TASK on r2SCAN geometries run on P-4m2 phase of Si3Ge with gallium substituted for 1.56% of its germanium atoms (1.9×10²⁰ dopants per cm³), ordered alloy, neutral dopants in a periodic supercell, undoped r2SCAN lattice parameters, without SOC (remark: not checked against measurements) finished: energy of the conduction valley at 0.33 of the way from Γ to Z relative to the band edge (undoped host) = 0.254 eV, change on doping in the energy of the conduction valley at 0.33 of the way from Γ to Z relative to the band edge = -0.003 eV
TASK on r2SCAN geometries run on P-4m2 phase of Si3Ge with nitrogen substituted for 1.04% of its silicon atoms (3.8×10²⁰ dopants per cm³), ordered alloy, periodic neutral dopants, site beside 4 Si, r2SCAN lattice of the undoped material, site symmetry m, SOC not included (remark: not checked against measurements; another form is close in energy, and other methods may prefer it) finished: energy of the conduction valley at 0.33 of the way from Γ to Z relative to the band edge (undoped host) = 0.254 eV, change on doping in the energy of the conduction valley at 0.33 of the way from Γ to Z relative to the band edge = -0.007 eV